* the gas-phase reaction AlHCl2 → AlCl + HCl: PBE0-D3(BJ) magnitude of the transition state's imaginary frequency 1043 cm-1, Al-H distance in the transition state (breaking bond) 1.706 Å, Al-Cl distance in the transition state (breaking bond) 2.482 Å, Cl-H distance in the transition state (forming bond) 1.636 Å
* Si0.5Ge0.5(100), with OH on each dimer's Si and H on its Ge, on alternate sides of the row, etch step (*Ge)(*GeH)(*Si)Si(OH) + HBr(g) → (*Ge)(*GeH)(*Si)SiBr + H2O(g) (HBr replacing OH), at the Si that starts bonded to O at 1.66, Si at 2.36, Ge at 2.40 and Ge at 2.47 Å, whose 1.66 Å bond breaks, 1.22 nm² cell: r2SCAN+rVV10 (remark: this method missed its lab check on barriers; one random arrangement of the alloy) activation barrier (from the adsorbed state) 0.65 eV, transition-state energy (relative to the separated reactants) 0.19 eV, reverse barrier (from the adsorbed products) 0.90 eV